Calculated properties

When KCuBi2O6 [#155] is calculated with DFT-PBEsol (remark: doubtful: it includes the strain energy of another functional's geometry), the mixing enthalpy with respect to R-3c CuBiO3 and R-3c KBiO3 is 79.03 meV/atom.